Computed values

We ran r2SCAN+rVV10//rev-vdW-DF2 on the reaction AlH2(N(CH3)3)* → AlH2* + N(CH3)3* on Al/Ir-terminated IrAl(110) (remark: this method puts whole depositions too far uphill; a bond is so stretched that an adsorbate may be little more than its pieces) and found that its energy of reaction with all species adsorbed separately is 0.20 eV. We ran optB88-vdW//r2SCAN+rVV10 on the reaction CoCp(CO)2 → Co(C5H5)(CO)* + CO* (CoCp(CO)2 = dicarbonyl(cyclopentadienyl)cobalt) at a full inhibitor layer of acetylacetone (enol) (bound by Hacac → C5H7O2* + ½ H2; 2.5 per nm²) on clean Ru(0001) (supercell area of 1.57 nm²) (remark: not checked against measurements; the inhibitors move aside, over an unknown barrier) and found that its final-state energy with products adsorbed, relative to reactants at infinite separation is -1.54 eV. We ran optB88-vdW//r2SCAN+rVV10 on the reaction Hf(NMe2)4 → C8H23HfN4* + H* (by C-H scission; Hf(NMe2)4 = tetrakis(dimethylamido)hafnium) at a full inhibitor layer of isopropanol (bound by iPrOH → C3H7O* + ½ H2; 4.0 per nm²) on clean W(110) (supercell area of 1.48 nm²) (remark: not checked against measurements; other bonds change too) and found that its final-state energy with products adsorbed, relative to reactants at infinite separation is -0.47 eV. We ran r2SCAN+rVV10 on the ligand transfer F* + BCl3 → Cl* + BFCl2, which hands Cl to a top Hf atom (originally bonded to 5 F and 3 O) on F-terminated m-HfO2(-111) (18.3 F nm⁻²) (cell area 1.31 nm²) (remark: not checked against measurements; a surface atom is also pulled from its site; the starting site has a lower form; the surface is metastable, as it has a lower form) and found that its ΔE_rxn (separated reactants → adsorbed products, before desorption) is -0.10 eV.